Calculations on the reaction Si2H6(g) + H* → SiH3* + SiH4(g) (exchange with a surface group; the molecule's Si atom gives one of its own H atoms to the leaving group, and takes the surface's) at a surface Si atom that is rebonded to a step on Si(001)-(2×1):H with rebonded SB steps (surface supercell of 4.73 nm²) with transition-state theory on RPBE//r2SCAN+rVV10 (remark: not checked against measurements) yield a log₁₀ of the rate of crossing the barrier from the gas, per free site, in s⁻¹, at p = 1 Torr and T = 400 °C of -12.2, a log₁₀ of the rate of crossing the barrier from the gas, per free site, in s⁻¹, at p = 1 Torr and T = 600 °C of -8.7, a log₁₀ of the rate of crossing the barrier from the gas, per free site, in s⁻¹, at p = 1 Torr and T = 800 °C of -6.5 and a log₁₀ of the rate of crossing the barrier from the gas, per free site, in s⁻¹, at p = 1 Torr and T = 1000 °C of -5.0.